Calculated properties

When CrNi5 [#123] is calculated with MEAM (force field), the bulk modulus B is 185 GPa.
When Co3Al2Si [P4/mmm] is calculated with PBEsol, the speed of sound (shear waves, polycrystal) is 4.034 km/s and the θ_D from the mean sound velocity is 602.0 K.
We ran AFQMC on KHCl2 [#166] and found that its cohesive energy E_c is 2.863 eV atom⁻¹.
We ran SevenNet-l3i5 (machine-learned potential) on SrLa2ZnO5 [I4/mcm] and found that its arithmetic mean of the Voigt and Reuss shear moduli is 46.10 GPa, its E_Hill is 120.2 GPa, its C11 is 167.7 GPa, its C12 is 66.19 GPa, its C13 is 67.51 GPa and its C33 is 183.2 GPa.
When Mg2Cd3S5 [R-3m] (+2% biaxial strain in the (10-10) plane, other dimensions held) is calculated with PBEsol, the calculated bandgap energy is 0.85 eV.
We ran HSE06 on Cd5PbSe6 [C2/m] (remark: doubtful: it includes the strain energy of another functional's geometry) and found that its PbSe–CdSe mixing energy (Fm-3m endmembers as reference) is -35.58 meV per atom.
We ran HSE06 on LaPdSi [I41md] (+2.25% uniaxial strain along [110]) and found that its cell volume per atom is 22.5 A^3/atom.
We ran MACE-MPA-0 (machine-learned potential) on Ba2SiGe [#38] and found that its arithmetic mean of the Voigt and Reuss shear moduli is 16.18 GPa, its E_Hill is 41.05 GPa, its Hill-averaged Poisson ratio is 0.269, its polycrystalline longitudinal sound velocity is 3.271 km/s, its speed of sound (shear waves, polycrystal) is 1.840 km/s and its θ_D from the mean sound velocity is 190.8 K.
We ran AM05 on Ti5NbC3N3 [#156] and found that its cell volume per atom is 9.8 A^3/atom.
We ran PBEsol on Ag4S3O3 [#1] (biaxially strained by -2% in the (100) plane) and found that its energy relative to the unstrained structure is 3.116 meV per atom and its mean biaxial stress (tension positive) is -1.499 GPa.
When MgGa2Ge [#123] is calculated with r2SCAN (remark: doubtful: it relaxed to a cell whose proportions differ from the given one's by over 8%), the cell volume per atom is 18.1 A^3/atom.
We ran r2SCAN on WPtAu [P4/nmm] and found that its bulk modulus B is 222 GPa.